Formula  Space group  Case  Theory  Result
Mg4GaBi  R-3m  Mg-site Al (Al_Mg) (10-fold site), substitution level 1/16  DFT (PBEsol)  cell length a 4.633 Å; c 23.74 Å; average distance from the dopant site to its 10 nearest neighbors 3.046 Å; volumetric strain based on volume per atom -0.963 %
AlBNSb  R3m  Al-site Zn (Zn_Al), substitution level 1/7  DFT (PBEsol)  cell length a 3.400 Å; c 17.37 Å; average distance from the dopant site to its 3 nearest neighbors 2.191 Å; volumetric strain based on volume per atom 0.586 %